Simulation summary

AM05 run on TlVO3(010) surface (Pbcm, No. 57), 5.5 Å thin film finished: electron affinity = 3.8 eV